r2SCAN gives ZrPt2Ga (space group P63/mmc) a mean atomic volume of 17 A^3/atom.